Calculated properties

AM05 run on Si5Ge3C2 [#8], under an applied pressure of 12 GPa finished: density of states within about 0.2 eV of the Fermi level = 0.087 states/eV per atom
PBEsol+U run on lanthanum nickel oxide (LaNiO2) [#123], under an applied pressure of 10 GPa finished: density of states within about 0.2 eV of the Fermi level = 0.112 states/eV per atom, spin polarisation near the Fermi level = 47.86 %, largest spin moment on one atom = 0.939 μB
WC run on intermetallic Nb3Ru [#63], biaxially strained by +3% in the (001) plane finished: density of states within about 0.2 eV of the Fermi level = 0.628 states/eV per atom
HISS run on niobium molybdenum sulfide (NbMoS4) [#160], shear strain of +3% between the [11-20] and [1-100] directions finished: density of states within about 0.2 eV of the Fermi level = 0.355 states/eV per atom
r²SCAN+SOC run on intermetallic Lu3Rh2Pt [#123] (remark: doubtful) finished: density of states within about 0.2 eV of the Fermi level = 0.394 states/eV per atom
HSE06 run on BaSrNi2Zn2Ge4 [#21], under an applied pressure of 12 GPa finished: density of states within about 0.2 eV of the Fermi level = 0.342 states/eV per atom
PBEsol run on VTiSi4 [F222], -3% biaxial strain in the (001) plane finished: density of states within about 0.2 eV of the Fermi level = 0.346 states/eV per atom, energy relative to the unstrained cell = 30.64 meV/atom, mean in-plane stress, positive in tension = -13.38 GPa
PBEsol+SOC run on intermetallic Mn3Co [#194], under an applied pressure of 2 GPa finished: density of states within about 0.2 eV of the Fermi level = 1.129 states/eV per atom